First-principles data

Na2AcYSe4 [P2/m] by hybrid DFT (HSE06) -> theoretical electronic band gap 2.92 eV
WNbCSi [Pmm2] by LDA+SOC -> theoretical electronic band gap 0.00 eV
HfSnSe2Te2 [P-3m1], uniaxially strained by -1.2% along [0001] by rVV10 -> theoretical electronic band gap 0.00 eV
Sc6Ag4AlIn [I4/mmm], using the Sc6Cu4AlIn cell parameters by DFT (PBEsol) -> theoretical electronic band gap 0.00 eV
CsK2InCl4 [P2/m] by DD-RSH-CAM -> theoretical electronic band gap 5.89 eV
MgSc2Ir [P4/mmm] by HSE03+SOC -> theoretical electronic band gap 0.00 eV
cuprite (cuprous oxide) by RS-DDH -> theoretical electronic band gap 1.58 eV [measured: band gap = 2.17 eV (yellow series)]
YAg2Si2 [I4/mmm] by MS2 -> theoretical electronic band gap 0.00 eV
KSrP [F-43m] by RS-DDH -> theoretical electronic band gap 2.20 eV
RaSrBr4 [R-3m] by TASK -> theoretical electronic band gap 7.01 eV
SrCd2Br5Cl [Cm] by hybrid DFT (HSE06) -> theoretical electronic band gap 4.24 eV
NaCa2TaO5 [Immm] by CAM-B3LYP -> theoretical electronic band gap 7.92 eV